polar orthorhombic (Pca21) ZrO2 with Sc on 6.25% of the cation sites and H on 3.12% of the anion sites, stress-free, one quasi-random Zr30Sc2O62H2 cell, uniform polarization reversal with the polar and spacer layers swapping roles by r2SCAN+rVV10 (remark: the band's highest image may be no saddle; another path to the same state is lower) → volume per cation at the transition state 36.61 Å^3, calculated energy gap (at the transition state) 4.81 eV
Cl₂ adsorbed on germanium (100)-(2×1) with one OH and one H on every dimer, the OH groups lined up on the same side of the row, coverage 0.78 per nm², intact by r2SCAN+rVV10 (remark: not checked against measurements; at best metastable, as a reacted form is lower in r2SCAN+rVV10) → adsorption energy, defined as E(adsorbate/surface) − E(surface) − E(free adsorbate) -0.48 eV
CoCp(CO)2 adsorbed on bare rutile TiO2(110), coverage 0.87 per nm², intact by RPBE-D3//r2SCAN+rVV10 (remark: not checked against measurements; depends on the slab's thickness) → adsorption energy, defined as E(adsorbate/surface) − E(surface) − E(free adsorbate) -0.90 eV
a-GaZnO (Ga:Zn = 1:1), O atom (bonded to 1 Ga and 3 Zn; 3.76 Å from the defect) at interstitial H (charge -1; as H on metal; nearest metals Zn at 1.7 Å, Zn at 1.7 Å, Ga at 3.1 Å, Ga at 3.2 Å and Ga at 3.4 Å) by r2SCAN (remark: not checked against measurements; a learned potential made the glass; usually not the lowest form at this charge; without the cell's charged background, about 0.2 eV higher per unit of positive charge; with the core hole its sign may differ) → O 1s binding energy shift without final-state effects, relative to the O average in the defect-free film -0.48 eV, initial-state contribution to the O 1s binding energy shift, referenced to the same atom with no defect present -0.15 eV
a-GaZnO (Ga:Zn = 2:1), O atom (bonded to 3 Ga at 1.87 to 1.96 Å), defect-free, quenched sample 4 by HSE06 on r2SCAN geometries (remark: such values missed their lab check; a learned potential made the glass) → ¹⁷O quadrupole coupling C_Q (eQV_zz/h) 5.39 MHz
amorphous InGaZnO_x (In/Ga/Zn molar ratio 1/2/1), In atom (bonded to 5 O and 1 H; to 6 O without the defect; 1.99 Å from the defect) at an O vacancy holding two H (charge +2; as one H on metal and a hydroxyl; the missing O was bonded to 2 In, 1 Ga and 1 Zn; nearest metals Zn at 2.0 Å, In at 2.2 Å, In at 2.3 Å, Ga at 2.5 Å and In at 3.4 Å) by r2SCAN (remark: not checked against measurements; a learned potential made the glass; without the cell's charged background, about 0.2 eV higher per unit of positive charge; with the core hole its sign may differ) → In 1s binding energy shift without final-state effects, relative to the In average in the defect-free film 0.08 eV, initial-state contribution to the In 1s binding energy shift, referenced to the same atom with no defect present 0.36 eV
the aqueous cleavage of the Mo-O bond of MoO2(OH)-OMoO2OH (a cluster model of MoO3) by H2PO4⁻, 3 further explicit waters, etchant at 1 mol/L, a path on which the metal first binds the new group by ωB97M-V/SMD//B3LYP-D4 (remark: this method missed its lab check; includes the metal's uptake of water; the metal may hold too few waters; forms with a further bridge, which can be much lower, were left out) → product complex (PC) electronic energy relative to infinitely separated reactants -108.7 kJ mol⁻¹
gas-phase reaction TaF5(NCMe) → TaF5 + MeCN, NCMe: acetonitrile by a collision-limit estimate on PBE0-D3(BJ) (remark: not checked against measurements) → upper-bound log10 k(p→∞) at 200 °C, with k in s⁻¹ 7.6, upper-bound log10 k(p→∞) at 300 °C, with k in s⁻¹ 9.3, upper-bound log10 k(p→∞) at 400 °C, with k in s⁻¹ 10.4
cubic elemental silicon (Fd3̄m), interstitial Be at the 90° Shockley partial, Burgers vector 1/6⟨112⟩, line along ⟨110⟩, glide plane (111), core structure: glide set, with the double-period reconstruction, one defect per 15.4 Å of line by HSE06 on r2SCAN geometries (remark: the same calculation in r2SCAN missed its lab check) → defect–dislocation binding energy at midgap E_F, q = 0 at the core and q = +1 in the bulk, positive for attraction 0.67 eV, defect–dislocation interaction energy at defect charge q = +2, with attraction counted as positive 0.56 eV, defect–dislocation interaction energy at defect charge q = +1, with attraction counted as positive 0.49 eV, defect–dislocation interaction energy at defect charge q = 0, with attraction counted as positive 0.98 eV
amorphous In-Zn oxide (In:Zn = 1:1), O atom (bonded to 4 In; 1.70 Å from the defect) at interstitial H (charge +1; as a hydroxyl; nearest metals Zn at 2.2 Å, In at 2.6 Å, In at 2.7 Å, In at 2.7 Å and In at 2.9 Å) by r2SCAN (remark: not checked against measurements; a learned potential made the glass; without the cell's charged background, about 0.2 eV higher per unit of positive charge; with the core hole its sign may differ) → O 1s binding energy shift without final-state effects, relative to the O average in the defect-free film -0.04 eV, initial-state contribution to the O 1s binding energy shift, referenced to the same atom with no defect present 0.13 eV
clean ruthenium (0001) surface, reaction Ru(EtCp)2 → Ru(EtCp)* + EtCp* (dissociative adsorption), 1.01 nm² cell by r2SCAN+rVV10 (remark: this method missed its lab check on barriers; a higher saddle may lie on the way; crowded by its periodic images; the saddle covers only a later part of the step) → energy barrier measured from an intermediate 0.44 eV, transition-state energy relative to the separated reactants -2.13 eV, overall reaction barrier, maximum energy rise from any state to a subsequent state 0.44 eV
additional tantalum atom in the amorphous Al₂O₃ matrix, Fermi level at mid-gap by HSE06 on r2SCAN geometries (remark: not checked against measurements; a learned potential made the glass; a higher charge may be more stable) → energetically favoured charge state 3 e